When Y6SiP2S3 (No. 12) is calculated with r2SCAN, the shear modulus is 59.8 GPa, the Young's modulus E is 146 GPa, the Poisson's coefficient ν is 0.22, the density ρ is 4.42 g/cm^3, the inverse volume compressibility is 87.2 GPa and the universal anisotropy index (5G_V/GR + KV/KR − 6) is 0.49.